Simulation summary

We ran RPBE on rescaled PBEsol geometries on cleavage through a sheet of Cu on Fe sites in the (110) plane of Fe (space group Im-3m) (4.55 Cu per nm² or 1 per 4 primitive cells of the plane, neutral cell, cut between atomic planes 1.97 Å apart) (remark: not checked against measurements) and found that its change in the rigid work of separation per Cu atom (from the pure crystal's) is -0.67 eV, its peak traction (in rigid separation, estimated at PBEsol's peak opening) is 26.7 GPa and its relative change in the peak traction (from the pure crystal's, estimated at PBEsol's peak opening) is -11.4 %.
We ran RPBE on rescaled r2SCAN geometries on cleavage through a sheet of Cu on Pt sites in the (111) plane of Pt (space group Fm-3m) (3.72 Cu per nm² or 1 per 4 primitive cells of the plane, neutral cell, cut between atomic planes 2.27 Å apart) (remark: not checked against measurements) and found that its change in the rigid work of separation per Cu atom (from the pure crystal's) is 0.35 eV, its peak traction (in rigid separation, estimated at r2SCAN's peak opening) is 24.5 GPa and its relative change in the peak traction (from the pure crystal's, estimated at r2SCAN's peak opening) is 4.2 %.
When (111) cleavage through a layer of substitutional Cu on Al sites in Al (aluminium) (space group #225) (3.63 Cu atoms/nm² (1 per 4 primitive surface cells), charge-neutral supercell, cleaved between atomic layers 2.30 Å apart) is calculated with PBEsol on rescaled r2SCAN geometries (remark: not checked against measurements), the change in the rigid work of separation per Cu atom (from the pure crystal's) is 0.18 eV, the peak traction (in rigid separation, estimated at r2SCAN's peak opening) is 13.4 GPa and the relative change in the peak traction (from the pure crystal's, estimated at r2SCAN's peak opening) is 10.0 %.